First-principles data

According to r²SCAN+U+rVV10, Ca2MnO2(OH)3 in P-1 has a volume of 11.0 Å³ per atom. According to r²SCAN, Ir3Si in Pnma has a density of 18.13 g/cm³, an energy above competing phases of 111 meV/atom, a cohesive energy of 6.82 eV/atom and a states at Fermi level of 0.63 per eV per atom. Experimentally, Ir3Si (I4/mcm) has a density of 18.511 g/cm³ (X-ray). At the PBEsol+DMFT at 600 K with a fixed double counting level, YCoGa5 in P4/mmm (double counting: fixed, kelvin: 600) shows a magnetic ions' share of the states at the poorer edge of the gap by DMFT, taken as 0 if there is no gap or a wide band sets it of 0.0 %. At the r²SCAN level, BaLa2S4 in I-42d shows a net moment of 0.00 μB per atom.